Q: What does PBEsol on HSE06 geometries give for Ti on Zr's site next to interstitial F in monoclinic ZrO2 (space group P21/c) (charge -2, spin 1/2, about C1 symmetry, nucleus: Zr with 7 O at 2.08 to 2.25 Å, 3.39 Å from the atom with the most spin) (remark: hardly checked against measurements for such a metal; the isotropic part lacks core polarization)?
A: The anisotropic component (A∥ − A_iso)/2 of the ⁹¹Zr hyperfine tensor is 0.47 MHz.